bare Ir(111), band of the antisymmetric C-H stretch of CH3 bonded to N (the 2nd highest in wavenumber of 3 such; 8 modes per cell) at the reacting site after the step Hf(NMe2)4 → Hf(NMe2)3* + NMe2*, 1.0 nm² cell by DFT (PBEsol) (remark: not checked against measurements; the product may have lower forms) -> per-cell infrared absorption intensity for light polarized normal to the surface 43 km/mol
wurtzite GaN with Mg replacing Ga at the 180° domain wall on (11-20), armchair 180° wall, charge state -1, A = 114 Å² per defect, wall moved as a whole and held flat by LDA on r2SCAN+rVV10 geometries (remark: not checked against measurements) -> pristine-wall migration barrier for the same area of wall 2.277 eV
Mo in Im-3m, no. 229, ordered W-for-Mo substitution (1 per 16 Mo sites), charge-neutral Mo15W cell with Pm-3m symmetry by r2SCAN meta-GGA -> average lattice constant a (per host unit cell) 3.152 Å
CH3CH2OH* → CH2CH2OH* + H* on Ru(0001) already carrying 11.8 × 10¹⁴ F adatoms/cm², 1.02 nm² surface supercell by r2SCAN+rVV10//rev-vdW-DF2 (remark: the same calculation in rev-vdW-DF2 missed its lab check on clean surfaces' barriers; the barrier may be too high, as the path starts above the reactants' lowest state; any barrier to entering the layer is left out) -> apparent activation energy relative to the gas-phase reactant -0.10 eV
unmodified copper (100), ordered monolayer of the carboxylic acid C13H23F3O2 (R-COOH → RCOO* + ½ H2, R = 12,12,12-trifluorododecyl), packing density 3.16 molecules/nm², 1 per supercell by rev-vdW-DF2 (remark: this kind of calculation missed its lab check; such changes were mostly too negative) -> coating-induced work function change -0.18 eV
Ta(110) with 0.8 F per nm² on its terrace, etch step *TaF3 + *F → TaF4(g) (the Ta is an adatom, and takes F from the terrace), 1.23 nm² cell by r2SCAN+rVV10 -> atomic charge of the reacting F atom at the transition state from Bader analysis -0.80 e
diamond cubic Si in Fd-3m, no. 227, Al_{Si}–S_{Si} center, μ_tot(q = +1) = 0 μB, μ_tot(q = 0) = 1 μB by HSE06 hybrid DFT -> (0/+) charge transition level above the VBM 0.91 eV, (0/+) charge transition level below the CBM 0.23 eV
(110) facet of CuCl, ligand transfer Cl* + Sn(acac)2 → acac* + SnCl(acac), which hands acac to a top Cu atom (originally bonded to 3 Cl), surface unit cell of 1.60 nm² by r2SCAN+rVV10 (remark: not checked against measurements; the product has a lower form; the whole slab distorted, so it may not be the real surface) -> overall reaction energy, separated reactants to separated products 0.84 eV, product desorption energy 1.44 eV